First-principles data

| crystal | symmetry | system | method | relative change in volume ΔV/V0 [%] |
|---|---|---|---|---|
| Al2O6W | P-31m, no. 162 | 10 GPa | DFT (r2SCAN) | -3.394 |
| Hg4MgSTe4 | I-4m2, no. 119 | 6 GPa | DFT (r2SCAN) | -10.42 |
| RbLi2YCl6 | R-3 | at 4 GPa | DFT (r2SCAN) | -15.44 |
| CGe4Si | P3m1, no. 156 | 3 GPa | DFT (r2SCAN) | -3.059 |
| 3R-MoSSe | R3m, no. 160 | 2 GPa | r2SCAN+D3(BJ) | -3.713 |
| Hf2InMo | P4/mmm, no. 123 | 4 GPa | DFT (r2SCAN) | -2.855 |
| CSi6Sn | P3m1, no. 156 | 15 GPa | DFT (PBEsol) | -13.06 |
| BInN2 | P-4m2, no. 115 | 4.5 GPa | DFT (r2SCAN) | -1.950 |